According to DFT-PBEsol, Y3BiO4Se2 (Amm2) (remark: doubtful) has a mean electron mass of 0.93 electron masses.

According to HSE06@PBE, a 2D form of SnS2 (ε_biax = +1.5% in plane) has an ionization potential of 7.5 eV.

According to PET-OMat-S (machine-learned potential), Pt2AgZn (P4/mmm) has a lowest optical phonon at the zone centre (negative if imaginary) of 67.78 cm⁻¹.

According to HSE06@PBE, Al4Sb3P (P-43m) (-1% biaxial strain in the (001) plane) has a calculated band gap of 1.4 eV.